Task: estimate the SevenNet-l3i5 (machine-learned potential) result for tetragonal CrAu2Ni (I-4m2, no. 119).
Answer: average volume per atom 15.6 Å^3/atom